Relaxed structures from a DFT study of Se on O's site in HfZrO4 (P-1)

They can include metastable forms and reference structures, such as a clean host or a free molecule. Learned potentials proposed many of the starting structures, and made any amorphous part.

A periodic cell (Hf12O47SeZr12, charge -2), relaxed in r2SCAN with forces of up to 0.30 eV/Å left:
72
Lattice="-6.0065 5.1987 -5.2178 -6.0416 -5.2094 -5.2139 -3.3502 0.0228 10.493" pbc="T T T"
O -8.522 -0.828 -7.033
Zr -10.31 0.272 -6.767
Hf -7.364 -2.315 -6.298
Hf -7.344 2.81 -6.273
O -9.038 1.733 -5.987
O -10.914 -1.221 -5.306
O -6.288 -3.999 -5.199
O -11.396 1.296 -5.068
O -6.236 1.259 -5.123
O -8.101 -1.698 -4.393
O -8.076 3.408 -4.361
Hf -9.772 -2.765 -4.079
Hf -9.794 2.375 -4.097
Zr -12.046 -0.231 -3.667
Zr -6.81 -0.248 -3.602
O -8.654 0.842 -3.382
O -10.465 -1.36 -2.669
O -5.262 3.857 -2.701
O -6.009 -4.036 -2.457
Se -4.856 -1.619 -2.511
O -10.959 1.349 -2.487
O -5.961 1.455 -2.531
O -12.789 -0.898 -1.769
O -7.644 4.304 -1.767
O -7.608 -0.876 -1.701
O -2.284 -0.702 -1.666
Zr -14.574 0.158 -1.561
Zr -9.334 0.223 -1.506
Zr -4.252 0.44 -1.406
Hf -6.42 2.838 -1.058
Hf -6.563 -2.45 -0.888
O -8.284 -3.458 -0.763
O -8.142 1.723 -0.753
O -2.973 1.859 -0.722
O -10.034 -1.293 -0.067
O -4.919 -1.207 0.109
O -10.493 1.274 0.124
O -5.376 1.374 0.21
O -12.344 -1.744 0.85
O -7.278 -1.755 0.932
O -7.197 3.47 0.851
Hf -8.913 2.387 1.099
Hf -9.01 -2.822 1.151
Zr -11.145 -0.218 1.549
Zr -0.898 -0.234 1.536
Zr -6.004 -0.189 1.585
O -7.821 -4.384 1.752
O -12.936 0.787 1.753
O -2.662 0.845 1.802
O -7.765 0.885 1.835
O -9.571 -1.315 2.529
O -9.516 3.837 2.517
O -4.405 -1.371 2.586
O -10.092 -3.781 2.736
O -10.086 1.386 2.751
O -4.928 1.354 2.789
O -6.724 -0.843 3.477
Zr -3.359 0.197 3.748
Zr -8.483 0.247 3.753
Hf -5.525 -2.365 4.128
O -7.26 -3.498 4.247
Hf -5.572 2.817 4.185
O -7.271 1.74 4.469
O -9.102 -1.277 5.095
O -3.965 -1.284 5.15
O -9.093 3.916 5.17
O -4.523 1.257 5.385
O -6.288 -1.764 5.969
Hf -8.004 -2.995 6.062
Hf -8.054 2.412 6.374
Zr -5.185 -0.219 6.817
O -6.854 0.954 7.125

A periodic cell (Hf12O47SeZr12, charge -1, atomic moments summing to 0.7 μB), relaxed in r2SCAN with forces of up to 0.51 eV/Å left:
72
Lattice="-6.0065 5.1987 -5.2178 -6.0416 -5.2094 -5.2139 -3.3502 0.0228 10.493" pbc="T T T"
O -8.518 -0.837 -7.008
Zr -10.286 0.233 -6.727
Hf -7.332 -2.35 -6.338
Hf -7.362 2.819 -6.284
O -9.083 1.751 -5.998
O -10.939 -1.225 -5.289
O -6.421 -3.924 -5.209
O -11.403 1.31 -5.061
O -6.258 1.27 -5.083
O -8.116 -1.691 -4.395
O -8.099 3.43 -4.368
Hf -9.818 -2.759 -4.061
Hf -9.825 2.415 -4.106
Zr -12.072 -0.209 -3.655
Zr -6.976 -0.186 -3.727
O -8.666 0.895 -3.381
Se -5.026 -1.521 -2.703
O -10.459 -1.338 -2.67
O -5.295 3.829 -2.701
O -10.941 1.359 -2.478
O -5.946 -4.032 -2.435
O -5.808 1.375 -2.425
O -12.777 -0.894 -1.762
O -7.65 4.309 -1.78
O -7.649 -0.874 -1.735
O -2.407 -0.749 -1.684
Zr -14.557 0.165 -1.495
Zr -9.36 0.217 -1.47
Zr -4.165 0.391 -1.336
Hf -6.466 2.842 -1.053
Hf -6.562 -2.449 -0.922
O -8.279 -3.446 -0.781
O -8.174 1.747 -0.773
O -3.056 1.917 -0.775
O -10.032 -1.291 -0.067
O -4.911 -1.189 0.04
O -10.494 1.277 0.139
O -5.357 1.364 0.197
O -7.248 -1.762 0.914
O -12.347 -1.732 0.865
O -7.198 3.45 0.852
Hf -8.998 -2.843 1.148
Hf -8.936 2.403 1.117
Zr -0.877 -0.215 1.515
Zr -11.135 -0.221 1.569
Zr -6.034 -0.182 1.573
O -7.822 -4.391 1.74
O -12.851 0.838 1.847
O -7.778 0.88 1.816
O -2.656 0.878 1.78
O -9.564 -1.336 2.52
O -9.589 3.836 2.528
O -4.426 -1.34 2.551
O -10.102 -3.806 2.725
O -10.062 1.369 2.785
O -4.939 1.378 2.771
O -6.707 -0.799 3.482
Zr -3.36 0.213 3.726
Zr -8.476 0.245 3.758
Hf -5.52 -2.349 4.119
O -7.27 -3.401 4.158
Hf -5.575 2.826 4.19
O -7.29 1.752 4.481
O -9.152 -1.255 5.072
O -3.952 -1.266 5.132
O -9.153 3.873 5.176
O -4.522 1.261 5.368
Hf -7.956 -3.128 5.993
O -6.258 -1.801 5.984
Hf -8.033 2.412 6.387
Zr -5.186 -0.223 6.784
O -6.816 0.968 7.134

A periodic cell (Hf12O47SeZr12, charge +1, atomic moments summing to 0.8 μB), relaxed in r2SCAN with forces of up to 0.24 eV/Å left:
72
Lattice="-6.0065 5.1987 -5.2178 -6.0416 -5.2094 -5.2139 -3.3502 0.0228 10.493" pbc="T T T"
O -8.515 -0.821 -6.99
Zr -10.275 0.237 -6.726
Hf -7.322 -2.33 -6.325
Hf -7.351 2.803 -6.283
O -9.089 1.769 -6.023
O -10.915 -1.224 -5.295
O -6.271 -4.002 -5.212
O -11.408 1.306 -5.07
O -6.264 1.277 -5.085
O -8.072 -1.715 -4.381
O -8.084 3.439 -4.368
Hf -9.826 2.409 -4.115
Hf -9.811 -2.74 -4.042
Zr -12.06 -0.22 -3.67
Zr -6.983 -0.169 -3.725
O -8.657 0.889 -3.402
Se -4.936 -1.545 -2.678
O -10.456 -1.331 -2.662
O -5.328 3.864 -2.708
O -5.92 -3.844 -2.455
O -10.926 1.356 -2.495
O -5.783 1.364 -2.412
O -12.796 -0.911 -1.773
O -7.614 4.372 -1.761
O -7.604 -0.867 -1.746
O -2.389 -0.754 -1.68
Zr -14.567 0.121 -1.583
Zr -9.356 0.215 -1.475
Zr -4.137 0.403 -1.289
Hf -6.46 2.846 -1.052
Hf -6.612 -2.429 -0.857
O -8.295 -3.433 -0.758
O -8.172 1.756 -0.792
O -3.019 1.909 -0.763
O -10.038 -1.289 -0.061
O -4.932 -1.188 0.033
O -10.492 1.268 0.129
O -5.337 1.38 0.211
O -7.192 3.45 0.841
O -12.333 -1.777 0.9
O -7.265 -1.764 0.951
Hf -8.925 2.389 1.099
Hf -9.024 -2.834 1.163
Zr -0.917 -0.221 1.519
Zr -11.135 -0.22 1.56
Zr -6.028 -0.169 1.59
O -7.841 -4.408 1.734
O -12.935 0.772 1.769
O -7.771 0.881 1.826
O -2.651 0.877 1.779
O -9.582 -1.336 2.536
O -4.412 -1.342 2.545
O -9.582 3.838 2.51
O -10.108 -3.815 2.742
O -10.075 1.373 2.77
O -4.932 1.378 2.782
O -6.712 -0.829 3.483
Zr -3.366 0.212 3.738
Zr -8.47 0.247 3.755
Hf -5.499 -2.362 4.097
O -7.236 -3.512 4.19
Hf -5.581 2.816 4.197
O -7.293 1.744 4.495
O -9.117 -1.271 5.095
O -3.964 -1.275 5.13
O -9.107 3.907 5.159
O -4.529 1.253 5.38
Hf -7.923 -3.062 5.983
O -6.265 -1.801 5.966
Hf -8.04 2.412 6.389
Zr -5.181 -0.225 6.77
O -6.892 0.859 7.126

A periodic cell (Hf12O47SeZr12, charge +3, atomic moments summing to 0.8 μB), relaxed in r2SCAN with forces of up to 0.18 eV/Å left:
72
Lattice="-6.0065 5.1987 -5.2178 -6.0416 -5.2094 -5.2139 -3.3502 0.0228 10.493" pbc="T T T"
O -8.43 -0.797 -6.796
Zr -10.351 0.198 -6.803
O -8.926 1.578 -5.891
O -10.884 -1.269 -5.291
O -6.212 1.348 -5.167
O -6.256 -3.977 -5.129
O -11.337 1.239 -5.072
Zr -7.766 0.07 -4.911
O -8.114 -1.843 -4.385
O -8.096 3.468 -4.423
Hf -9.847 -2.831 -4.054
Hf -9.838 2.452 -4.078
Zr -12.019 -0.257 -3.622
O -8.729 0.866 -3.372
Se -6.255 -0.671 -2.926
O -5.295 3.967 -2.746
O -10.404 -1.358 -2.647
O -5.76 -3.679 -2.491
O -10.951 1.363 -2.436
O -5.618 1.58 -2.366
O -2.552 -0.944 -1.819
O -12.718 -0.895 -1.712
O -7.582 4.375 -1.747
O -7.44 -0.854 -1.588
Zr -14.454 0.15 -1.491
Zr -9.388 0.242 -1.447
Zr -4.137 0.316 -1.417
Hf -6.458 2.853 -1.009
Hf -6.5 -2.569 -0.843
O -8.164 1.747 -0.782
O -2.991 1.758 -0.773
O -8.231 -3.477 -0.735
O -4.882 -1.318 -0.144
O -9.962 -1.274 -0.048
O -10.486 1.26 0.157
O -5.331 1.273 0.19
O -7.173 3.436 0.895
O -12.288 -1.757 0.958
O -7.185 -1.827 0.961
Hf -8.905 2.382 1.128
Hf -8.961 -2.851 1.181
Zr -6.016 -0.213 1.54
Zr -0.941 -0.228 1.514
Zr -11.086 -0.21 1.583
O -7.745 -4.369 1.836
O -7.753 0.836 1.815
O -2.639 0.855 1.83
O -12.842 0.87 1.874
O -4.418 -1.341 2.528
O -9.546 3.849 2.533
O -9.591 -1.402 2.56
O -10.067 -3.915 2.764
O -10.034 1.357 2.779
O -4.931 1.355 2.789
O -6.691 -0.86 3.485
Zr -8.369 0.239 3.749
Zr -3.368 0.198 3.749
Hf -10.618 2.899 4.143
Hf -10.62 -2.513 4.171
Hf -5.559 -2.386 4.173
Hf -5.508 2.802 4.219
O -7.273 -3.505 4.459
O -7.233 1.757 4.496
O -9.144 -1.274 5.1
O -4.015 -1.303 5.153
O -9.104 3.931 5.153
O -4.474 1.263 5.392
O -6.376 -1.737 6.064
Hf -7.995 -2.897 6.244
Hf -7.992 2.42 6.385
Zr -5.154 -0.229 6.76
O -6.889 0.825 7.073

A periodic cell (Hf12O47SeZr12, charge +6), relaxed in r2SCAN with forces of up to 0.23 eV/Å left:
72
Lattice="-6.0065 5.1987 -5.2178 -6.0416 -5.2094 -5.2139 -3.3502 0.0228 10.493" pbc="T T T"
O -8.487 -0.857 -6.944
Zr -10.208 0.153 -6.708
Hf -7.365 -2.455 -6.352
Hf -7.37 2.743 -6.384
O -9.037 1.631 -5.882
O -10.979 -1.293 -5.26
O -6.311 1.312 -5.223
O -6.338 -3.979 -5.124
O -11.43 1.236 -5.053
O -8.199 3.578 -4.473
O -8.152 -1.781 -4.334
Zr -7.132 -0.133 -4.067
Hf -9.941 -2.663 -4.044
Hf -9.869 2.295 -4.02
Zr -12.173 -0.242 -3.629
Zr -6.772 4.991 -3.576
O -8.682 0.811 -3.244
O -5.735 -1.21 -2.704
O -5.314 3.774 -2.675
O -10.506 -1.278 -2.641
O -6.012 1.304 -2.603
O -5.818 -3.829 -2.5
O -11.031 1.385 -2.438
Se -4.742 0.206 -2.246
O -12.851 -0.888 -1.751
O -2.555 -0.893 -1.813
O -7.644 4.303 -1.782
Zr -14.561 0.233 -1.508
Zr -9.599 0.295 -1.388
Hf -6.521 2.818 -0.978
O -8.249 -3.406 -0.902
Hf -6.426 -2.611 -0.93
O -3.073 1.781 -0.834
O -8.15 1.586 -0.727
O -10.098 -1.251 -0.081
Zr -3.345 -0.087 -0.109
O -4.902 -1.432 -0.029
O -10.584 1.314 0.148
O -5.293 1.221 0.217
O -7.374 -1.565 0.578
O -7.283 3.474 0.81
O -12.348 -1.809 0.9
Hf -9.016 -2.772 1.076
Hf -8.981 2.369 1.121
Zr -6.146 -0.206 1.541
Zr -11.189 -0.218 1.578
O -2.679 0.814 1.66
O -7.807 -4.24 1.815
O -12.941 0.837 1.856
O -7.783 0.925 1.862
O -9.6 -1.373 2.509
O -4.459 -1.326 2.494
O -9.612 3.848 2.52
O -10.169 -3.876 2.732
O -10.117 1.35 2.719
O -4.915 1.398 2.764
O -6.819 -0.906 3.405
Zr -8.51 0.212 3.701
Zr -3.412 0.201 3.71
Hf -5.658 -2.341 4.179
Hf -5.597 2.8 4.156
O -7.311 1.745 4.439
O -7.349 -3.476 4.476
O -9.187 -1.28 5.124
O -4.059 -1.271 5.134
O -9.187 3.934 5.164
O -4.502 1.273 5.359
O -6.404 -1.713 6.09
Hf -8.07 2.559 6.184
Hf -8.061 -2.857 6.269
Zr -5.097 -0.238 6.739
O -7.196 0.682 6.891

A periodic cell (Hf12O47SeZr12, charge +5, atomic moments summing to 0.8 μB), relaxed in r2SCAN with forces of up to 0.22 eV/Å left:
72
Lattice="-6.0065 5.1987 -5.2178 -6.0416 -5.2094 -5.2139 -3.3502 0.0228 10.493" pbc="T T T"
O -8.496 -0.855 -6.978
Zr -10.215 0.186 -6.723
Hf -7.338 2.726 -6.363
Hf -7.377 -2.433 -6.331
O -9.026 1.653 -5.911
O -10.967 -1.306 -5.293
O -6.286 1.295 -5.191
O -6.324 -3.985 -5.146
O -11.407 1.212 -5.068
O -8.217 3.609 -4.498
O -8.213 -1.758 -4.442
Hf -9.948 -2.685 -4.073
Hf -9.91 2.308 -4.061
Zr -7.189 -0.155 -3.974
Zr -12.143 -0.246 -3.655
Zr -6.794 5.006 -3.599
O -8.717 0.88 -3.276
O -10.476 -1.29 -2.651
O -5.861 1.388 -2.682
O -5.314 3.836 -2.695
O -5.78 -3.73 -2.522
Se -4.746 0.039 -2.499
O -11.024 1.365 -2.436
O -6.749 -0.987 -2.164
O -12.824 -0.896 -1.765
O -2.502 -0.902 -1.828
O -7.635 4.309 -1.791
Zr -14.548 0.193 -1.522
Zr -9.535 0.282 -1.41
Hf -6.473 2.797 -1.017
O -8.305 -3.431 -0.868
Hf -6.535 -2.565 -0.925
O -3.068 1.783 -0.853
O -8.118 1.595 -0.744
Zr -3.387 -0.071 -0.2
O -4.919 -1.428 -0.051
O -10.042 -1.26 -0.071
O -10.539 1.304 0.139
O -5.284 1.2 0.198
O -7.34 -1.69 0.765
O -7.234 3.437 0.801
O -12.329 -1.773 0.871
Hf -9.034 -2.808 1.121
Hf -8.938 2.357 1.115
Zr -6.138 -0.219 1.546
Zr -11.155 -0.221 1.582
O -2.701 0.802 1.631
O -7.823 -4.311 1.793
O -12.906 0.832 1.837
O -7.788 0.885 1.864
O -4.473 -1.343 2.502
O -9.565 3.827 2.521
O -9.582 -1.382 2.563
O -10.147 -3.879 2.738
O -10.092 1.342 2.728
O -4.922 1.387 2.76
O -6.779 -0.872 3.468
Zr -8.494 0.213 3.748
Zr -3.417 0.188 3.709
Hf -5.618 -2.354 4.165
Hf -5.577 2.805 4.156
O -7.313 -3.501 4.44
O -7.316 1.778 4.42
O -4.03 -1.29 5.127
O -9.158 -1.294 5.234
O -9.187 3.937 5.169
O -4.524 1.259 5.356
O -6.395 -1.712 6.093
Hf -8.019 -2.909 6.208
Hf -8.049 2.559 6.214
Zr -5.062 -0.245 6.733
O -6.959 0.852 6.931

A periodic cell (Hf12O47SeZr12), relaxed in r2SCAN with forces of up to 0.17 eV/Å left:
72
Lattice="-6.0065 5.1987 -5.2178 -6.0416 -5.2094 -5.2139 -3.3502 0.0228 10.493" pbc="T T T"
O -8.531 -0.886 -7.017
Zr -10.26 0.223 -6.691
Hf -7.322 -2.367 -6.318
Hf -7.399 2.819 -6.3
O -8.996 1.632 -5.91
O -10.921 -1.262 -5.308
O -6.278 -3.931 -5.104
O -6.254 1.256 -5.14
O -11.366 1.25 -5.016
O -8.096 -1.762 -4.413
O -8 3.341 -4.292
Hf -9.855 -2.813 -4.124
Hf -9.731 2.201 -3.918
Zr -6.875 -0.272 -3.726
Zr -12.065 -0.241 -3.662
O -8.608 0.723 -3.336
O -5.347 -1.358 -2.815
O -10.47 -1.396 -2.681
O -5.306 3.877 -2.726
O -5.848 1.433 -2.583
O -5.847 -3.86 -2.466
O -10.932 1.275 -2.39
O -2.459 -0.811 -1.854
O -7.636 -0.926 -1.77
Zr -4.161 0.516 -1.755
O -7.626 4.375 -1.75
O -12.776 -0.858 -1.747
Zr -14.512 0.234 -1.484
Zr -9.345 0.167 -1.417
Hf -6.573 -2.455 -1.102
Hf -6.469 2.838 -1.065
O -8.24 -3.495 -0.751
O -8.199 1.761 -0.8
O -3.029 1.839 -0.832
O -10.04 -1.293 -0.054
Se -4.586 -1.189 -0.111
O -5.416 1.415 0.111
O -10.503 1.284 0.179
O -12.389 -1.678 0.814
O -7.225 3.477 0.828
O -7.239 -1.746 0.851
Hf -8.949 -2.804 1.135
Hf -8.951 2.423 1.128
Zr -0.913 -0.215 1.536
Zr -11.181 -0.2 1.578
Zr -6.111 -0.159 1.654
O -7.775 -4.317 1.831
O -7.834 0.878 1.807
O -2.646 0.875 1.798
O -12.883 0.927 1.889
O -9.58 -1.32 2.536
O -9.527 3.874 2.526
O -4.447 -1.433 2.637
O -4.957 1.344 2.746
O -10.081 -3.813 2.756
O -10.104 1.404 2.778
O -6.77 -0.846 3.519
Zr -3.382 0.198 3.719
Zr -8.522 0.263 3.752
Hf -5.583 -2.402 4.198
Hf -5.571 2.828 4.162
O -7.328 1.82 4.374
O -7.31 -3.453 4.455
O -9.126 -1.264 5.12
O -9.157 3.957 5.13
O -4.002 -1.271 5.166
O -4.492 1.291 5.347
O -6.321 -1.737 6.073
Hf -8.091 2.492 6.262
Hf -8.052 -2.803 6.357
Zr -5.1 -0.217 6.74
O -6.83 0.967 6.873

A periodic cell (Hf12O47SeZr12, charge +2), relaxed in r2SCAN with forces of up to 0.23 eV/Å left:
72
Lattice="-6.0065 5.1987 -5.2178 -6.0416 -5.2094 -5.2139 -3.3502 0.0228 10.493" pbc="T T T"
O -8.486 -0.842 -7.008
Zr -10.23 0.182 -6.704
Hf -7.413 2.786 -6.393
Hf -7.35 -2.393 -6.31
O -9.104 1.734 -5.934
O -10.956 -1.314 -5.315
O -6.343 1.285 -5.153
O -6.28 -3.912 -5.091
O -11.407 1.279 -5.052
O -8.154 -1.732 -4.434
O -8.399 3.641 -4.427
Hf -9.909 2.145 -3.947
Zr -12.095 -0.299 -3.661
Zr -6.927 -0.272 -3.706
O -8.626 0.827 -3.355
O -10.486 -1.441 -2.703
O -5.317 -1.338 -2.652
O -5.302 3.884 -2.736
O -5.853 1.427 -2.639
O -5.815 -3.857 -2.464
O -10.988 1.199 -2.409
O -2.498 -0.877 -1.944
Zr -4.187 0.408 -1.884
O -12.806 -0.904 -1.766
O -7.655 -0.944 -1.795
O -7.648 4.281 -1.808
Zr -14.521 0.214 -1.466
Zr -9.367 0.15 -1.433
Hf -6.552 -2.456 -1.082
Hf -6.482 2.778 -1.079
O -3.087 1.869 -0.922
O -8.202 1.703 -0.787
O -8.162 -3.509 -0.724
O -10.015 -1.309 -0.052
O -5.455 1.178 0.014
O -10.508 1.261 0.162
Se -3.931 -0.579 0.363
O -7.066 -1.759 0.805
O -12.403 -1.673 0.79
O -7.215 3.41 0.815
Hf -8.917 -2.811 1.149
Hf -8.944 2.385 1.116
Hf -3.797 2.353 1.051
Zr -11.177 -0.223 1.56
Zr -0.835 -0.123 1.594
O -7.776 -4.331 1.849
Zr -6.138 -0.196 1.768
O -12.886 0.899 1.88
O -7.83 0.851 1.856
O -2.468 1.059 1.96
O -9.552 -1.345 2.55
O -9.522 3.848 2.537
O -4.495 -1.54 2.701
O -10.122 1.383 2.748
O -10.073 -3.837 2.761
O -4.922 1.295 2.751
O -6.807 -0.868 3.572
Zr -3.342 0.203 3.751
Zr -8.564 0.25 3.792
Hf -5.592 -2.449 4.238
Hf -5.57 2.81 4.161
O -7.351 1.809 4.374
O -7.326 -3.479 4.482
O -9.144 -1.255 5.207
O -3.984 -1.279 5.179
O -9.302 3.935 5.179
O -4.425 1.304 5.346
O -6.312 -1.746 6.083
Hf -8.1 2.492 6.238
Hf -8.025 -2.793 6.372
Zr -5.057 -0.22 6.717
O -6.802 0.977 6.836

A periodic cell (Hf12O47SeZr12, charge +4), relaxed in r2SCAN with forces of up to 0.28 eV/Å left:
72
Lattice="-6.0065 5.1987 -5.2178 -6.0416 -5.2094 -5.2139 -3.3502 0.0228 10.493" pbc="T T T"
O -8.5 -0.821 -6.982
Zr -10.281 0.083 -6.851
Hf -7.349 -2.388 -6.306
O -9.158 1.841 -6.211
O -10.932 -1.293 -5.301
O -6.298 -3.898 -5.152
O -11.435 1.269 -5.246
O -6.317 1.315 -5.135
O -8.074 3.468 -4.453
O -8.087 -1.793 -4.375
Hf -9.808 -2.816 -4.135
Zr -6.94 -0.211 -3.718
Zr -12.038 -0.217 -3.633
O -8.657 0.795 -3.444
Hf -8.988 2.65 -2.841
O -10.472 -1.354 -2.683
O -5.346 -1.332 -2.65
O -5.38 3.875 -2.704
O -5.896 -3.86 -2.558
O -5.859 1.413 -2.531
O -10.856 1.423 -2.356
O -7.785 4.137 -1.926
O -12.765 -0.838 -1.773
O -7.686 -0.847 -1.789
O -2.509 -0.826 -1.776
Zr -4.194 0.31 -1.653
Zr -14.496 0.27 -1.484
Zr -9.462 0.072 -1.446
Hf -6.655 -2.417 -1.227
O -8.279 1.831 -0.979
Hf -6.386 2.795 -1.014
O -8.244 -3.472 -0.778
O -3.073 1.812 -0.841
O -10.045 -1.318 -0.031
Se -4.247 -2.572 0.131
O -5.35 1.11 0.075
O -10.488 1.273 0.182
O -7.005 -1.726 0.713
O -7.211 3.478 0.791
O -12.394 -1.707 0.858
Hf -8.989 2.453 1.102
Hf -8.926 -2.788 1.15
Zr -0.888 -0.119 1.454
Zr -11.167 -0.192 1.552
Zr -6.164 -0.114 1.659
O -7.703 -4.252 1.835
O -12.944 0.842 1.802
O -7.845 0.917 1.792
O -2.644 0.886 1.825
O -9.555 -1.323 2.539
O -9.554 3.893 2.52
O -4.502 -1.212 2.56
O -10.057 -3.812 2.739
O -10.115 1.414 2.765
O -4.981 1.411 2.752
O -6.83 -0.839 3.49
Zr -3.461 0.315 3.747
Zr -8.57 0.254 3.775
Hf -10.62 2.886 4.131
Hf -5.673 -2.367 4.212
Hf -5.63 2.831 4.201
O -7.339 1.776 4.441
O -7.338 -3.424 4.48
O -4.035 -1.249 5.122
O -9.124 3.986 5.14
O -9.149 -1.237 5.182
O -4.484 1.319 5.383
O -6.333 -1.725 6.12
Hf -8.076 2.448 6.31
Hf -8.065 -2.772 6.368
Zr -5.131 -0.179 6.761
O -6.873 0.941 7.032

A periodic cell (Hf12O47SeZr12, charge +1, atomic moments summing to 0.8 μB), relaxed in r2SCAN with forces of up to 0.23 eV/Å left:
72
Lattice="-6.0065 5.1987 -5.2178 -6.0416 -5.2094 -5.2139 -3.3502 0.0228 10.493" pbc="T T T"
O -8.509 -0.837 -6.974
Zr -10.271 0.207 -6.693
Hf -7.315 -2.364 -6.305
Hf -7.381 2.83 -6.306
O -9.077 1.748 -5.943
O -10.936 -1.293 -5.303
O -6.279 -3.928 -5.108
O -6.279 1.262 -5.142
O -11.36 1.252 -5.015
O -8.082 -1.787 -4.38
O -7.98 3.326 -4.276
Hf -9.846 -2.816 -4.12
Hf -9.717 2.195 -3.888
Zr -6.87 -0.277 -3.712
Zr -12.066 -0.246 -3.66
O -8.622 0.694 -3.356
O -5.331 -1.365 -2.794
O -10.464 -1.401 -2.675
O -5.303 3.885 -2.722
O -5.846 1.436 -2.585
O -5.858 -3.868 -2.467
O -10.923 1.272 -2.384
O -2.466 -0.8 -1.861
O -12.773 -0.851 -1.751
O -7.612 -0.91 -1.752
Zr -4.143 0.554 -1.79
O -7.625 4.365 -1.746
Zr -14.509 0.242 -1.488
Zr -9.347 0.15 -1.411
Hf -6.573 -2.465 -1.106
Hf -6.489 2.831 -1.066
O -8.243 -3.481 -0.768
O -8.207 1.753 -0.807
O -3.039 1.868 -0.846
Se -4.504 -1.201 -0.161
O -10.032 -1.295 -0.043
O -5.396 1.3 0.105
O -10.507 1.278 0.181
O -12.387 -1.678 0.825
O -7.195 -1.749 0.846
O -7.211 3.445 0.839
Hf -8.951 -2.804 1.137
Hf -8.96 2.423 1.122
Zr -0.913 -0.214 1.531
Zr -11.185 -0.196 1.584
Zr -6.152 -0.158 1.681
O -7.776 -4.322 1.82
O -7.843 0.87 1.821
O -2.656 0.854 1.791
O -12.894 0.913 1.893
O -9.573 -1.317 2.546
O -9.537 3.879 2.522
O -4.477 -1.421 2.597
O -4.963 1.344 2.747
O -10.081 -3.806 2.753
O -10.107 1.413 2.779
O -6.774 -0.827 3.534
Zr -3.381 0.202 3.716
Zr -8.543 0.269 3.775
Hf -5.589 -2.409 4.198
Hf -5.577 2.832 4.168
O -7.313 -3.445 4.45
O -7.343 1.834 4.366
O -9.125 -1.258 5.143
O -4 -1.275 5.147
O -9.156 3.967 5.126
O -4.481 1.29 5.343
O -6.31 -1.743 6.076
Hf -8.098 2.506 6.25
Hf -8.044 -2.807 6.357
Zr -5.094 -0.216 6.723
O -6.831 0.969 6.849

A periodic cell (Hf12O47SeZr12, charge +3, atomic moments summing to 0.8 μB), relaxed in r2SCAN with forces of up to 0.18 eV/Å left:
72
Lattice="-6.0065 5.1987 -5.2178 -6.0416 -5.2094 -5.2139 -3.3502 0.0228 10.493" pbc="T T T"
O -8.469 -0.855 -6.902
Zr -10.217 0.209 -6.694
Hf -7.286 -2.397 -6.285
Hf -7.359 2.836 -6.326
O -9.086 1.808 -6.006
O -10.909 -1.377 -5.327
O -6.241 -3.924 -5.106
O -6.239 1.355 -5.118
O -11.178 1.065 -4.952
O -8.142 3.535 -4.432
Hf -9.904 -2.787 -4.175
O -7.994 -1.831 -4.174
Hf -9.722 2.297 -4.029
Zr -6.822 -0.066 -3.712
Zr -6.824 4.907 -3.741
Zr -12.054 -0.252 -3.633
O -8.592 0.868 -3.381
O -5.353 -1.351 -2.783
O -10.424 -1.361 -2.678
O -5.293 3.859 -2.728
O -5.803 -3.933 -2.562
O -5.806 1.398 -2.502
O -10.914 1.383 -2.41
Hf -7.335 -2.676 -2.305
O -2.555 -0.863 -1.805
O -7.657 -0.768 -1.773
O -7.619 4.328 -1.789
O -12.734 -0.828 -1.698
Zr -4.177 0.324 -1.603
Zr -14.477 0.244 -1.47
Zr -9.389 0.248 -1.43
Hf -6.492 2.828 -1.065
Hf -11.572 -2.341 -0.999
O -8.293 -3.422 -0.759
O -8.189 1.769 -0.759
O -2.985 1.76 -0.755
Se -5.869 -1.907 -0.303
O -9.978 -1.262 -0.027
O -5.292 1.167 0.123
O -10.503 1.303 0.19
O -12.302 -1.7 0.888
O -7.17 3.427 0.861
O -7.052 -1.769 1.039
Hf -8.945 2.425 1.138
Hf -8.975 -2.827 1.16
Zr -11.11 -0.181 1.61
Zr -6.044 -0.019 1.736
O -7.773 -4.332 1.811
O -12.837 0.899 1.887
O -7.796 0.888 1.854
O -2.466 1.064 1.954
O -4.42 -1.294 2.456
O -9.569 3.895 2.546
O -9.511 -1.341 2.566
O -10.072 -3.807 2.774
O -10.059 1.398 2.795
O -4.878 1.4 2.756
O -6.695 -0.762 3.578
Zr -3.368 0.163 3.77
Zr -8.488 0.272 3.801
Hf -5.571 -2.371 4.171
O -7.297 -3.398 4.437
O -7.253 1.802 4.456
O -3.985 -1.275 5.145
O -9.107 3.953 5.144
O -9.148 -1.206 5.172
O -4.478 1.286 5.39
O -6.281 -1.721 6.089
Hf -7.954 -2.801 6.344
Hf -7.982 2.484 6.325
Zr -5.117 -0.198 6.775
O -6.84 0.956 7.076
